formula & symmetry & system & method & average nearest-neighbor distance [Å] & separation of the film's two opposite outermost atomic planes [Å] & shortest interatomic distance d_min [Å] \\
\hline
Sc2TeSe & P63/mmc & (11-20) surface, 9.7 Å film & r2SCAN meta-GGA & 2.675 & 8.494 & 2.566 \\